First-principles data

| formula | symmetry | case | method | remark | result | measured |
|---|---|---|---|---|---|---|
| Sc7AlN8 | Fmm2 | - | r2SCAN meta-GGA | - | hole mass (harmonic mean over directions) 0.381 m_e | - |
| HfSiC2 | P63mc | - | DFT (PBE) | doubtful | hole mass (harmonic mean over directions) 1.161 m_e | - |
| GeSe | - | two-dimensional structure, +1.6% in-plane uniaxial strain perpendicular to the shortest lattice vector | LAK | doubtful | hole mass (harmonic mean over directions) 1.635 m_e | - |
| 2H-SiC | P63mc | - | DFT (PBE) | - | hole mass (harmonic mean over directions) 0.706 m_e | SiC (α, hexagonal, P63mc): hole mass 1 m_e |
| PbGe3Se4 | Pm | biaxially strained by +3% in the (001) plane | DFT-LDA | - | hole mass (harmonic mean over directions) 0.802 m_e; energy relative to the unstrained cell 11.50 meV/atom; mean in-plane stress, positive in tension 2.479 GPa | - |
| MgCd2ZnS4 | Pm | - | DFT-LDA | - | hole mass (harmonic mean over directions) 0.433 m_e | - |
| Sr4PtO6 | R-3c | +2% uniaxial strain along [1-100] | BLYP | doubtful | hole mass (harmonic mean over directions) 3.003 m_e | - |
| Sc3Al2N5 | C2/m | biaxially strained by -1.5% in the (100) plane | r2SCAN meta-GGA | - | hole mass (harmonic mean over directions) 0.430 m_e; energy relative to the unstrained cell 7.764 meV/atom; mean in-plane stress, positive in tension -7.945 GPa | - |
| Hg4GaVO8 | F222 | applied [001]–[010] shear of +5.4% | vdW-DF-C09 | doubtful: the differences between the cells may be largely numerical noise or rounding | hole mass (harmonic mean over directions) 2.629 m_e | - |
| Sb2Ge2Se2S3 | P3m1 | - | rev-vdW-DF2 | doubtful: the gap is so narrow that the bands may be inverted | hole mass (harmonic mean over directions) 0.204 m_e | - |
| CsCrF3 | C2/m | - | DFT (PBEsol) | doubtful | hole mass (harmonic mean over directions) 8.674 m_e | - |
| Al2InGa3As6 | P31m | biaxially strained by +1.6% in the (0001) plane | r2SCAN meta-GGA | - | hole mass (harmonic mean over directions) 0.173 m_e; energy relative to the unstrained cell 6.017 meV/atom; mean in-plane stress, positive in tension 2.474 GPa | - |
| HfSi3O8 | Cmmm | - | revTPSS | - | hole mass (harmonic mean over directions) 1.633 m_e | - |
| Bi4Ti3O12 | C2/m | biaxially strained by -0.8% in the (001) plane | DFT (PBE) | - | hole mass (harmonic mean over directions) 1.634 m_e; energy relative to the unstrained cell 1.097 meV/atom; mean in-plane stress, positive in tension -1.403 GPa | - |
| TiPtS4 | P2/m | - | DFT (PBE) | - | hole mass (harmonic mean over directions) 0.523 m_e | - |
| demicheleite-(Br) (BiSBr) | Pnma | biaxially strained by -3% in the (100) plane | PBE+D3 | - | hole mass (harmonic mean over directions) 1.727 m_e; energy relative to the unstrained cell 10.92 meV/atom; mean in-plane stress, positive in tension -2.267 GPa | - |
| WTeO6 | P4cc | - | DFT (PBEsol) | doubtful: the gap is so narrow that the bands may be inverted | hole mass (harmonic mean over directions) 1.656 m_e | - |
| Na2TaNbO6 | Pmm2 | at 12 GPa | r2SCAN meta-GGA | doubtful | hole mass (harmonic mean over directions) 1.531 m_e | - |
| Al2AsSb | P-4m2 | - | DFT (PBE) | - | hole mass (harmonic mean over directions) 0.193 m_e | - |
| GaAlN2 | P3m1 | biaxially strained by -1% in the (0001) plane | GLLB-SC | - | hole mass (harmonic mean over directions) 0.752 m_e | - |
| YScAlN3 | P3m1 | - | optB88-vdW | - | hole mass (harmonic mean over directions) 0.436 m_e | - |
| Li6SbBi | R-3m | biaxially strained by +1% in the (0001) plane | r2SCAN meta-GGA | - | hole mass (harmonic mean over directions) 0.252 m_e; energy relative to the unstrained cell 0.771 meV/atom; mean in-plane stress, positive in tension 0.955 GPa | - |
| NaSnP | P63mc | +3% biaxial strain in the (10-10) plane, other dimensions held | AM05 | - | hole mass (harmonic mean over directions) 0.472 m_e; energy relative to the unstrained cell 8.858 meV/atom; mean in-plane stress, positive in tension 1.931 GPa | - |
| YIn2AlO6 | R3 | +0.8% [0001] uniaxial strain | DFT (PBEsol) | - | hole mass (harmonic mean over directions) 2.140 m_e; energy relative to the unstrained cell 0.365 meV/atom; uniaxial stress, positive in tension 1.484 GPa | - |
| anti-CdCl2-type Cs2O | R-3m | biaxially strained by -0.75% in the (0001) plane | r2SCAN meta-GGA | - | hole mass (harmonic mean over directions) 2.403 m_e | - |
| Pb3HgS4 | R-3m | - | DFT (PBE) | - | hole mass (harmonic mean over directions) 0.610 m_e | - |
| Sn2SeH2 | C2/m | - | rev-vdW-DF2 | - | hole mass (harmonic mean over directions) 0.282 m_e; shear modulus (Hill average) 9.83 GPa; Young's modulus (Hill average) 24.47 GPa; Poisson's ratio (Hill average) 0.245 | - |
| Sr2ZrHfO6 | Amm2 | pressure: 4 GPa | DFT (PBE) | doubtful | hole mass (harmonic mean over directions) 1.290 m_e | - |
| LaTaO4 | P-4m2 | on the lattice of LuTaO4 | DFT (PBEsol) | - | hole mass (harmonic mean over directions) 1.052 m_e | - |
| WMoS4 | Pm | +2.25% biaxial strain in the (001) plane, other dimensions held | GFN1-xTB (tight binding) | - | hole mass (harmonic mean over directions) 0.749 m_e; energy relative to the unstrained cell 11.40 meV/atom; mean in-plane stress, positive in tension 4.531 GPa | - |
| GeSi3O8 | Immm | - | r2SCAN+rVV10 | - | hole mass (harmonic mean over directions) 1.264 m_e | - |
| PbAs2S4 | Pnma | at 1.5 GPa | mBJ | - | hole mass (harmonic mean over directions) 0.885 m_e | - |